Calculated properties

| Compound | Symmetry | System | Functional | Result |
|---|---|---|---|---|
| tetragonal Mg3Hf2TiPt6 | I4/mmm | (101) surface plane | r²SCAN | surface formation energy 1.51 J m-2 |
| orthorhombic (NO)(BF4) | Pnma | - | BSE on r2SCAN | N K-edge linear dichroism 21.49 Mb; BSE core-exciton binding energy of the first N K-edge peak 8.5 eV |
| Be6SiO8 | Pnma | - | HSE | theoretical min. direct gap 8.65 eV |
| orthorhombic Li2InGeO3N | Pmn2_1 | - | HSE | V/N 11.6 Å³ per atom |
| tetragonal LuCu2InTe4 | I-4 | - | r²SCAN | net magnetization 0.00 μB per atom |
| orthorhombic Ir2PtSi4 | Pnma | - | a learned potential, on a structure that the potential relaxed and DFT didn't | volume of the MLFF-optimized structure without DFT optimization 14.47 Å³ per atom; ΔE_f with both energy and relaxation from an ML potential instead of DFT -0.572 eV atom⁻¹; MLIP energy above competing phases (MLIP-relaxed structure, no DFT relaxation) 73 meV atom⁻¹ |
| orthorhombic Ra2Pt2Ag | Immm | - | r²SCAN | logarithmic moment ω_log of the Eliashberg spectral function at the r2SCAN level 6.2 meV; electron–phonon coupling constant times mean square phonon energy in r2SCAN 16 meV² |
| orthorhombic Bi3SnO7 | C222_1 | - | r2SCAN with the gap of HSE06, with independent particles | imaginary refractive index k of the film at 365 nm 0.26; real part of the film's complex refractive index at 365 nm 2.51 |
| trigonal NbBe2C2 | P-3m1 | - | GGA-PBEsol | V/N 8.5 Å³ per atom |
| Cs3AlBi2 | P21/c | (100) surface | r2SCAN+rVV10 | VBM depth below vacuum 1.89 eV |
| rhombohedral BeGaBO4 | R3 | - | r²SCAN | mean linear thermal expansion coefficient at room temperature within the full quasi-harmonic approximation (r2SCAN) 2.5 ×10⁻⁶ K⁻¹; fraction of the positive contribution to thermal expansion canceled by modes with negative Grüneisen parameters at room temperature (r2SCAN) 12 % |
| orthorhombic NiGeS | Pmn2_1 | - | r2SCAN+rVV10 | phonon mean free path at 50% cumulative lattice thermal conductivity at room temperature (BTE, r2SCAN) 87.8 nm; r2SCAN BTE 4ph share of heat-carrying phonon scattering at room temperature 3.0 % |